Computed values

## Si3N4/Si(001) interface, N atom (bonded to 3 Si at 1.65 to 1.78 Å; 2.8 Å from the defect's centre; 3.7 Å into the amorphous Si3N4 from the other interface) at an N vacancy (charge +1; 4.3 Å into the amorphous Si3N4 from the interface) in a stack
PBEsol ΔSCF on HSE06 geometries results
remark: atoms' shifts narrowly missed their lab check; one small model of the interface
N 1s chemical shift relative to the same atom in the absence of the defect: 1.21 eV
N 1s core-level shift in the initial-state approximation, with respect to the same atom in the absence of the defect: 1.42 eV
core-hole screening contribution to the N 1s shift with respect to the same atom in the absence of the defect: -0.21 eV

## the reaction CO* → C* + O* on Ir(111) precovered with 3.9 CO per nm², 1.03 nm² cell
rev-vdW-DF2 results
remark: this method missed its lab check on clean surfaces' barriers
forward barrier Ea,fwd, referenced to the adsorbed reactant: 3.15 eV
reverse activation barrier from the separately adsorbed products: 1.97 eV
transition-state energy relative to the gas-phase reactant: 1.23 eV
ΔΔE_TS (covered − clean, each vs. gas phase): 0.28 eV

## Al2O3 on (0001)-oriented SiC (4H polytype), O atom (bonded to 1 Si at 1.70 Å and 2 Al at 1.90 to 1.96 Å; 2.7 Å from the defect's centre; 0.8 Å into the amorphous Al2O3 from the interface at the Si face (0001) of 4H-SiC) at interstitial H (charge -1; 2.8 Å into the amorphous Al2O3 from the interface at the Si face (0001) of 4H-SiC) in a stack
HSE06 ΔSCF results
remark: atoms' shifts narrowly missed their lab check; one small model of the interface; includes a wider rearrangement of the stack; atoms move off their sites
O 1s binding energy shift relative to the average inside the defect-free amorphous Al2O3: -0.63 eV

## amorphous In-Ga-Zn oxide (In:Ga:Zn = 3:2:1), 11 O atoms (those within 4 Å of the defect) at an O vacancy (charge 0; the missing O was bonded to 1 In, 1 Ga and 2 Zn; nearest metals In at 1.7 Å, Zn at 1.9 Å, Zn at 2.2 Å, Ga at 2.6 Å and In at 3.6 Å)
DFT-r2SCAN results
remark: not checked against measurements; a learned potential made the glass; includes a lasting rearrangement of the glass
average initial-state O 1s core-level binding energy shift relative to the same atoms in the defect-free structure: 0.00 eV

## originally bare wurtzite ZnO(10-10) on which O has been replaced by 2 Cl at 0.7 per nm², recoil ejection of ZnCl from the surface, single trajectory, E_recoil = 7.225 eV, ZnCl with its bridging ligands kicked collectively along the outward normal, 2 Zn–O + 1 Zn–Cl + 1 Cl–Zn bonds to the surface, Zn depth 1.71 Å below the top atom, cell area 1.34 nm², 0 K, leaving fragment = kicked atoms + ligands still attached − any lost
r2SCAN molecular dynamics results
remark: may be off, as the trajectory didn't conserve energy well
maximum backward pull on the departing fragment: 3.23 eV/Å
upward displacement of the departing fragment at the peak retarding force: 0.81 Å

## amorphous In3GaZn2O8 capped with amorphous Al2O3, O atom (bonded to 1 H at 0.97 Å and 3 Al at 1.91 to 1.99 Å; bonded to the added H; 4.6 Å into the amorphous Al2O3 from the interface) at an O vacancy with added H and F (charge +2; 1.5 Å into the amorphous Al2O3 from the interface) in a stack
PBEsol ΔSCF on HSE06 geometries results
remark: atoms' shifts narrowly missed their lab check; one small model of the interface; includes a wider rearrangement of the stack
O 1s binding energy shift relative to the average inside the defect-free amorphous Al2O3: 2.25 eV
O 1s binding energy shift due to initial-state effects, relative to the line averaged over the interior of the amorphous Al2O3 before the defect is introduced: 1.84 eV
screening contribution to the O 1s binding-energy shift with respect to the average inside the a-Al2O3 without the defect: 0.41 eV

## aqueous reaction Si(OH)3-CH3 + H2O (Si–C cleavage, low-k organosilicate cluster model), extra explicit H2O: 4, medium: pure water, mechanism: direct with no adduct
ωB97M-V/SMD//B3LYP-D4 results
remark: this method missed its lab check
Gibbs free energy of the reactant complex relative to the separated reactants at 25 °C: 14.1 kJ/mol
relative Gibbs energy of the TS referenced to separated reactants (Si–O bond forms, Si–C bond breaks, 2 H transfers, 25 °C): 207.3 kJ/mol
G(product complex) − G(separated reactants) at 25 °C: -71.9 kJ/mol

## Pt/RuAl(110) (single adatom, bare surface), no reaction with the surface
r2SCAN+rVV10 results
remark: this method missed its lab check; the program warned about an electronic state; the slab's magnetism may be an artefact
binding energy relative to the free atom (positive = bound): 5.84 eV

## aqueous cleavage of the Si-O bond of Si-OH at a bridgehead of the cage Si(OSiH2O)3SiH (a cluster model of SiO2) by acid hydrolysis with H3O⁺, 3 extra explicit H2O, [etchant] = 1 M, associative pathway
ωB97M-V/SMD//B3LYP-D4 results
remark: this method missed its lab check; the change with temperature is unreliable; probably too high, as the hydronium must stay beside the bond
maximum Gibbs energy rise from the reactants or any minimum to a later transition state at 80 °C: 95.2 kJ/mol
log10(k_Eyring/s⁻¹) per bond at 80 °C with 1 mol/L etchant: -1.2
maximum Gibbs energy rise from the reactants or any minimum to a later transition state at 160 °C: 111.8 kJ/mol
log10(k_Eyring/s⁻¹) per bond at 160 °C with 1 mol/L etchant: -0.5

## aqueous oxidation of the Ge-H bond of GeH(SiH3)2-H (a SiGe cluster model) by H2O2 with HCl, 3 additional explicit water molecules, 1 M preassociated etchant, single-step oxidation
ωB97M-V/SMD//B3LYP-D4 results
remark: this method missed its lab check; B3LYP-D4 and ωB97M-V disagree, so the saddle may be misplaced; ωB97M-V's barriers for Ge and SiGe are far above those from measured etch rates
gas-phase electronic contribution to ΔG‡ at 25 °C: 73.0 kJ/mol
solvation part of ΔG_act (continuum model, T = 25 °C): 16.0 kJ/mol
contribution of the zero-point energy change to the free energy of activation at 25 °C: -6.4 kJ/mol
thermal enthalpy contribution to ΔG‡ at 25 °C: 3.3 kJ/mol
−TΔ‡S (25 °C): 43.8 kJ/mol

## alpha-Al2O3, aluminum-site rhodium, q = -1, S = 1/2, approximately C1 symmetry
r2SCAN on HSE06 geometries results
total net spin on aluminum atoms: 0.00 electrons
total net spin on oxygen atoms: 0.23 electrons
total net spin on rhodium atoms: 0.77 electrons

## non-crystalline silicon oxycarbide containing 9 atom % C but no H (simulation cell Si42C10O64), reaction Si-O + H2S → Si-SH + H-O of one molecule with one Si-O bond, representative scissile bond of 1.66 Å, attacked Si center bearing 3 O and 1 C, departing O 2-fold coordinated by Si with a bond angle of 129°
PBE0-D3(BJ) on r2SCAN+rVV10 geometries results
remark: the glass is a bond-switching model; a higher saddle may lie on the way
theoretical Eg(Γ) at the transition state: 6.14 eV

## CH3CH2I* dissociation to CH3CHI* + H* on C6H6/Mo(110) with 1.7 C6H6 species/nm², 1.75 nm² surface supercell
rev-vdW-DF2 results
remark: this method missed its lab check on clean surfaces' barriers; only an estimate, as no saddle converged; a reactant or product has no intact minimum; further bonds break past the saddle
forward barrier Ea,fwd, referenced to the adsorbed reactant: 0.20 eV

## H-terminated Ge(001)-(2×1), reaction GeH3SiH3(g) + H* → SiH3* + GeH4(g) (exchange with a surface group; the molecule's Si atom gives one of its own H atoms to the leaving group, and takes the surface's) at a surface Ge atom, surface cell area 2.56 nm²
transition-state theory on r2SCAN+rVV10 results
remark: not checked against measurements; a higher saddle may lie on the way; a lower path may exist
base-10 logarithm of the per-site rate (s⁻¹, per free site) of barrier crossing from the gas at 1 Torr and 300 °C: -15.9
base-10 logarithm of the per-site rate (s⁻¹, per free site) of barrier crossing from the gas at 1 Torr and 400 °C: -13.0
base-10 logarithm of the per-site rate (s⁻¹, per free site) of barrier crossing from the gas at 1 Torr and 500 °C: -10.9
log10 k_ads→TS (k in s⁻¹) at 300 °C: -7.6
log10 k_ads→TS (k in s⁻¹) at 400 °C: -4.4
log10 k_ads→TS (k in s⁻¹) at 500 °C: -2.1

## glassy Ga2O3, Ga atom (bonded to 4 O; 3.24 Å from the defect) at an O vacancy holding one H (charge -1; as H on metal; the missing O was bonded to 3 Ga; nearest metals Ga at 1.9 Å, Ga at 1.9 Å, Ga at 2.0 Å, Ga at 2.6 Å and Ga at 3.2 Å)
DFT-r2SCAN results
remark: such values missed their lab check; a learned potential made the glass; metals trap two of the electrons
nuclear quadrupole coupling constant C_Q of ⁷¹Ga: 6.9 MHz
EFG tensor asymmetry: 0.74

## wurtzite AlN, aluminum-site lithium complexed with aluminum-site titanium, charge -1, atom: N with 1 Ti at 1.83 Å, 2 Al at 1.86 Å and 1 Li at 2.12 Å, 1.8 Å from the defect
HSE06 ΔSCF on r2SCAN geometries results
remark: such values missed their lab check
N 1s core-level binding energy shift from the defect-free crystal: -0.88 eV